First-principles data

Ba3Ca3Bi2SbH3 [R32], at 4 GPa by HSE03 → calculated band gap 0.86 eV
NiLi [Pm-3m] by HSE06 hybrid DFT → calculated band gap 0.00 eV
ScInAl2N4 [C2/m], -0.8% biaxial strain in the (100) plane by evGW@r2SCAN → calculated band gap 3.76 eV
thortveitite-type scandium pyrogermanate [C2/m] by sX-LDA → calculated band gap 6.14 eV